Computed values

According to hybrid DFT (HSE06), Ti2PdSi2 (space group P4/mbm, No. 127) (remark: doubtful: it includes the strain energy of another functional's geometry) has an energy of formation of -0.9 eV/atom. At the vdW-DF3-opt1 level, Be2F3I (space group Cm, No. 8) shows an energy of formation of -2.6 eV/atom. According to hybrid DFT (HSE06), Mg2AlB6 (space group R-3m, No. 166) (remark: doubtful: it includes the strain energy of another functional's geometry) has an energy of formation of -0.1 eV/atom. At the r2SCAN+SOC level, TiTaHfRu3 (space group P3m1, No. 156) shows an energy of formation of -0.7 eV/atom. According to rMS-RPBEl, Cs2AuSb (space group Cmcm, No. 63) has an energy of formation of -0.5 eV/atom. According to optB88-vdW, La3In2 (space group I4/mmm) (remark: doubtful: it includes the strain energy of another functional's geometry) has an energy of formation of -0.4 eV/atom. According to r2SCAN+rVV10, Mg4PtAu3Ga2 (space group C2, No. 5) (remark: doubtful: it includes the strain energy of another functional's geometry) has an energy of formation of -0.5 eV/atom. According to DFT (PBEsol), Sn7Ge6Pb2Si (space group Pm, No. 6) has an energy of formation of 0.1 eV/atom. At the r2SCAN+D3(BJ)-ATM level, Ge2N2O (space group Cc, No. 9) shows an energy of formation of -0.7 eV/atom. At the DFT (PBEsol) level, RbCsZn2AsP (space group C2/m, No. 12) shows an energy of formation of -0.4 eV/atom. At the TPSS level, Z-phase TaCrN (space group P4/nmm) shows an energy of formation of -0.8 eV/atom. At the PET-OMAD-S (machine-learned potential) level, Ti4AsPS4 (space group P2/m, No. 10) (remark: doubtful: it includes the strain energy of another functional's geometry) shows an energy of formation of -1.2 eV/atom. According to SevenNet-0 (machine-learned potential), TlGa3Al2N6 (space group P3m1) has an energy of formation of -0.5 eV/atom. At the MACE-MPA-0 (machine-learned potential) level, Ti3Pd2Zn (space group P4mm, No. 99) (remark: doubtful: it relaxed to a cell whose proportions differ from the given one's by over 8%) shows an energy of formation of -0.4 eV/atom. At the TM level, BaMg3O4 (space group Cmmm, No. 65) shows an energy of formation of -2.4 eV/atom. According to DFT-LDA, Hg4Zn3Se2Te5 (space group R3m, No. 160) (remark: doubtful: it includes the strain energy of another functional's geometry) has an energy of formation of -0.2 eV/atom.